Computed values

crystal	space group	method	result
Si7C	Pmm2	GGA-PBEsol	lowest optical phonon at the zone centre (negative if imaginary) 122.4 cm⁻¹
PtSnSe4	No. 74	HSE	theoretical smallest direct gap 1.067 eV
BiAl2AsTe4	No. 10	r²SCAN	lowest optical phonon at the zone centre (negative if imaginary) -100.2 cm⁻¹
Cd3PbSe2S2	No. 5	r²SCAN	static dielectric constant 11.1